Computed values

r2SCAN run on PdAg2S (space group Cmcm) finished: real dielectric function ε1(633 nm) = 7.6, ε2 at 633 nm = 10
r2SCAN run on Na₂Mg₂NiH₆ (space group Pnma, orthorhombic) finished: Ni 3d PDOS per atom integrated over occupied states = 9.1, centre of gravity of the occupied Ni 3d states with respect to the top of the valence band = -1.47 eV, H 1s PDOS per atom integrated over occupied states = 1.5, centre of gravity of the occupied H 1s states with respect to the top of the valence band = -4.58 eV
r2SCAN run on TaMnRuGa (space group F-43m) finished: ε2 at 3 eV excluding the intraband (Drude) term = 17, ε2 at 5 eV excluding the intraband (Drude) term = 13
r2SCAN run on Zr₃As₂P (space group P3̄m1, trigonal) finished: real dielectric function ε1(633 nm) = 2.0, ε2 at 633 nm = 10
r2SCAN run on Ba₃WN₄ (space group Pnma, orthorhombic) finished: electron density-of-states effective mass = 1.9 mₑ, effective DOS Nc (T = 300 K) = 6.7e+19 per cm³, energy of the next conduction band above the lowest one = 0.00 eV, hole effective mass mh* = 3.4 mₑ, valence band DOS mass = 4.7 mₑ, effective valence band density of states (300 K) = 2.6e+20 per cm³
r2SCAN+rVV10 run on U(PO₄)F₂ (space group Pmmn, orthorhombic) finished: me* along b = 14 mₑ, electron m* (∥ a) = 34 mₑ
r2SCAN run on MgPdCu (space group Cm, monoclinic) finished: Drude plasma energy ħΩ_p = 6.40 eV, root mean square (RMS) electron velocity on the Fermi surface = 9.85 ×10⁵ m/s, figure of merit ρ0λ = 12.2 ×10⁻¹⁶ Ω m², minimum plasma frequency = 4.93 eV, maximum plasma frequency = 7.73 eV, ρλ product along the best axis = 8.70 ×10⁻¹⁶ Ω m²
r2SCAN run on Sc10Sn3Bi3 (space group P-62m) finished: average volume per atom = 24 Å^3/atom
r2SCAN run on NbRu₄Sn₃ (space group I4/mmm, tetragonal) (remark: metallic, and in good metals electrons carry most of the heat) finished: bulk-to-shear modulus ratio = 2.76, longitudinal sound velocity vL = 5.35 km s⁻¹, transverse elastic wave velocity vt = 2.65 km s⁻¹, average speed of sound = 2.97 km s⁻¹, Debye temperature θD = 349 K, κ_min = 0.92 W m-1 K-1
r2SCAN+rVV10 run on BiPt2Te3 (space group P-3m1) finished: ε2 at 0.5 eV excluding the intraband (Drude) term = 71, ε2 at 0.75 eV excluding the intraband (Drude) term = 46, ε2 at 1 eV excluding the intraband (Drude) term = 46, ε2 at 1.25 eV excluding the intraband (Drude) term = 36, ε2 at 1.5 eV excluding the intraband (Drude) term = 21, ε2 at 2 eV excluding the intraband (Drude) term = 21
HSE06 run on LiPdGeO₄ (space group Imma, orthorhombic) finished: maximum absolute local magnetic moment on Pd (atomic-sphere integration) = 0.54 μ_B, maximum absolute local magnetic moment on O (atomic-sphere integration) = 0.14 μ_B
r2SCAN run on CrTiVSe₄ (space group Cm, monoclinic) finished: paramagnetic Curie–Weiss temperature = -99 K